Computed values

Within PBE0-D3(BJ) on r2SCAN+rVV10 geometries, the reaction Si-N + H2 → Si-H + H-N of one molecule with one Si-N bond in glassy Si₄O₅N₂ (min. found across such bonds) (remark: barely checked against measurements; a learned potential made the glass; probably about 0.2 eV too low, to judge by coupled cluster on molecules) is found to have a transition-state energy (relative to the free gas and the empty glass) of 1.16 eV.
Within RPBE//r2SCAN+rVV10, the reaction Sn* + 4 F* + CH3CN(g) → Sn vacancy + SnF4(CH3CN)(g) at a top Sn atom (originally bonded to 5 O and 1 F) on fluorinated rutile SnO₂(110) surface with F coverage of 9.3 nm⁻² (1.29 nm² surface cell) (remark: not checked against measurements; sensitive to the slab's thickness) is found to have an overall reaction energy per atom removed of 2.20 eV.